Simulation summary

Within RPBE//r2SCAN+rVV10, the etch step (*Si)2(*SiH)Si(OH) + H2O(g) → (*Si)2Si(OH)2 + *SiH2 (H2O breaking the Si-Si dimer bond) on dimer-reconstructed Si(100)-(2×1) surface with each dimer atom capped by one H (simulation cell with a 1.18 nm² cross-section parallel to the surface) (remark: r2SCAN+rVV10 missed its lab check on barriers) is found to have an activation barrier (from the adsorbed state) of 1.58 eV, a transition-state energy (relative to the separated reactants) of 1.42 eV and a reverse barrier of 1.81 eV. Within HSE06-D3(BJ)//r2SCAN+rVV10, the ligand transfer F* + Si(CH3)4 → CH3* + SiF(CH3)3, which hands CH3 to a top Al atom (originally bonded to 3 O and 3 F) on fluorine-passivated α-Al₂O₃(0001) with 15.3 fluorine atoms per nm² (simulation cell with a 1.37 nm² cross-section parallel to the surface) (remark: r2SCAN+rVV10 missed its lab check on barriers; a surface atom is also pulled from its site) is found to have an activation barrier (from the adsorbed state) of 3.50 eV, a transition-state energy (relative to the separated reactants) of 3.13 eV, a reverse barrier (from the adsorbed products) of 1.41 eV and an overall barrier (largest rise from any state to a later one, desorption included) of 3.50 eV. The reaction C6H6N* + H2 → aniline + H* at a full inhibitor layer of aniline (bound by aniline + OH* → C6H6N* + H2O; 2.3 per nm²) on hydroxylated m-ZrO₂(-111) slab carrying 4.5 bridging OH per nm² (cell footprint 1.33 nm²) was studied in rev-vdW-DF2//r2SCAN+rVV10 (remark: r2SCAN+rVV10 missed its lab check on layers' densities and losses), where its activation barrier (from the adsorbed state) equals 0.87 eV, its transition-state energy (relative to the separated reactants) equals 0.79 eV, its reaction energy (from the separated reactants to the adsorbed products) equals 0.56 eV, its reaction energy (from the separated reactants to the separated products) equals 1.64 eV and its desorption energy of the gaseous product equals 1.08 eV. The etch step CH3F(g) → CH3 (on 3 Cu) + F (on 3 Cu) (CH3F breaking its C-F bond) on bare Cu(111) (0.88 nm² cell) was studied in rev-vdW-DF2//r2SCAN+rVV10 (remark: not checked against measurements), where its activation barrier (from the adsorbed state) equals 1.33 eV, its transition-state energy (relative to the separated reactants) equals 1.17 eV, its reverse barrier equals 1.58 eV and its overall barrier (largest rise from any state to a later one) equals 1.33 eV. Within HSE06-D3(BJ)//r2SCAN+rVV10, the reaction NH3(g) → NH2* + H* (dissociative adsorption; NH2 goes to the Ga atom and H to the N atom) at two bonded surface atoms (bare Ga and bare N) on adsorbate-free GaN(10-10) with one Sc incorporated in the top layer at the closest like site not bonded to the reaction center (cell cross-section 1.32 nm² parallel to the surface) (remark: r2SCAN+rVV10 missed its lab check on barriers; the adsorbed state is at another site) is found to have an activation barrier (from the adsorbed state) of 0.92 eV. Within rev-vdW-DF2//r2SCAN+rVV10, the reaction O-H* + O-GaMe2* → (O)2GaMe* + CH4 (later ligand exchange; following O-H* + GaMe3 → O-GaMe2* + CH4; the grafted Ga is bonded to two O of the surface) on amorphous InGaZnO₄ surface bearing 6.9 OH groups per nm² (cell cross-section 1.16 nm² parallel to the surface) (remark: r2SCAN+rVV10 missed its lab check on barriers; one patch of a glass that a learned potential made; other bonds change too) is found to have an activation barrier of 1.23 eV, a reverse barrier (from the adsorbed products) of 0.92 eV and an overall barrier (largest rise from any state to a later one, desorption included) of 1.41 eV. Within RPBE//r2SCAN+rVV10, the reaction Hf(NMe2)4 → Hf(NMe2)3* + NMe2* (Hf(NMe2)4 = tetrakis(dimethylamido)hafnium) on clean C54-TiSi₂(001) surface (cell footprint 1.57 nm²) (remark: r2SCAN+rVV10 missed its lab check on barriers; the slab has a lower form) is found to have an activation barrier (from the adsorbed state) of 0.60 eV and a transition-state energy (relative to the separated reactants) of 0.17 eV. The reaction PH3(g) → PH2* + H* (dissociative adsorption) at the two atoms of one dimer (bare Ge and bare Ge) on clean Ge(001)-2×1 with +1.5% in-plane biaxial strain (cell cross-section 2.64 nm² parallel to the surface) was studied in HSE06-D3(BJ)//r2SCAN+rVV10 (remark: r2SCAN+rVV10 missed its lab check on barriers), where its activation barrier (from the adsorbed state) equals 0.93 eV, its transition-state energy (relative to the separated reactants) equals -0.19 eV and its reverse barrier equals 1.43 eV. Within r2SCAN+rVV10, the etch step CF4(g) → CF3 (on 1 O) + F (on 1 Ti) (CF4 breaking its C-F bond) on bare anatase TiO2(101) (1.16 nm² cell) (remark: not checked against measurements) is found to have an activation barrier (from the adsorbed state) of 2.37 eV, a transition-state energy (relative to the separated reactants) of 2.06 eV, a reverse barrier of 3.43 eV and an overall barrier (largest rise from any state to a later one) of 2.37 eV. Within rev-vdW-DF2//r2SCAN+rVV10, the reaction Cl* + H* → HCl(g) (recombinative desorption) with one atom from each of two neighbouring top atoms that aren't dimerised (GeH-Cl and GeH-H) on otherwise H-covered Si(001)-2×1, with its top three layers of Ge (cell cross-section 2.36 nm² parallel to the surface) (remark: r2SCAN+rVV10 missed its lab check on barriers; a lower path may exist) is found to have an activation barrier of 1.67 eV and a reverse barrier (from the adsorbed products) of 1.37 eV. The reaction O-SiMe2(NMe2)* + NH2 → O-SiMe2(NMeCH2)* + NH3 (hydrogen abstraction by a radical; following O-H* + SiMe2(NMe2)2 → O-SiMe2(NMe2)* + HNMe2; the grafted Si is bonded to one O of the surface) on α-cristobalite SiO₂(101) terminated by 4.9 non-geminal single silanol groups per nm² (cell cross-section 1.63 nm² parallel to the surface) was studied in r2SCAN+rVV10 (remark: not checked against measurements; depends on whether the radical takes a hydrogen bond), where its activation barrier (from the adsorbed state) equals 0.09 eV, its transition-state energy (relative to the separated reactants) equals -0.03 eV, its reverse barrier (from the adsorbed products) equals 0.73 eV and its overall barrier (largest rise from any state to a later one, desorption included) equals 0.16 eV. Within RPBE//r2SCAN+rVV10, the reaction H* + H* → H2(g) (recombinative desorption) at two bonded surface atoms (Ga-H and As-H) on otherwise clean GaAs(111)A-2×2 (cell cross-section 1.66 nm² parallel to the surface) (remark: r2SCAN+rVV10 missed its lab check on barriers; a higher saddle may lie on the way) is found to have an activation barrier of 1.23 eV and a reverse barrier (from the adsorbed products) of 1.64 eV. The etch step (*N)2(*NH)SiF + H2O(g) → (*N)2SiF(OH)···*NH2 (H2O adding across the Si-N back bond (to *NH)) on Si₃N₄(0001) (β phase) covered by NH₂ at 6.0 per nm² and NH at 6.0 per nm² (simulation cell with a 1.50 nm² cross-section parallel to the surface) was studied in rev-vdW-DF2//r2SCAN+rVV10 (remark: r2SCAN+rVV10 missed its lab check on barriers), where its activation barrier (from the adsorbed state) equals 1.65 eV, its transition-state energy (relative to the separated reactants) equals 1.24 eV and its reverse barrier equals 0.63 eV. The reaction TiCl4 → TiCl3* + Cl* at a full inhibitor layer of acetic acid (bound by AcOH → C2H3O2* + ½ H2; 7.6 per nm²) on bare Ru(0001) (1.57 nm² cell) was studied in r2SCAN+rVV10 (remark: not checked against measurements; the adsorbed precursor is ionized, so this holds only at about one per cell; the inhibitors move aside, over an unknown barrier), where its activation barrier (from the adsorbed state) equals 2.17 eV. Within RPBE//r2SCAN+rVV10, the etch step *Mg + *OH + HCl(g) → *Mg-Cl + H2O(g) (HCl turning OH into H2O; once the site has reacted with 1 HCl) on clean MgO(100) (computational cell spanning 1.41 nm² in the surface plane) (remark: not checked against measurements) is found to have an activation barrier (from the adsorbed state) of 0.96 eV, a transition-state energy (relative to the separated reactants) of 0.65 eV and an overall barrier (largest rise from any state to a later one, desorption included) of 0.96 eV. The reaction MoCl5 → MoCl4* + Cl* at a full inhibitor layer of thiophene (bound by thiophene → C4H4S*; 2.7 per nm²) on bare W(110) surface (cell footprint 1.48 nm²) was studied in rev-vdW-DF2//r2SCAN+rVV10 (remark: not checked against measurements; from a constrained structure, not a true saddle; the adsorbed precursor is ionized, so this holds only at about one per cell), where its activation barrier (from the adsorbed state) equals 0.64 eV.